Simulation summary

## AlGeRe (I4mm)
evGW0 results
calculated band-gap energy: 0.28 eV

## BaK₄Nb₅O₁₅ (C2/m), (111) facet
DFT (r2SCAN) results
γ_surf: 1.00 J/m^2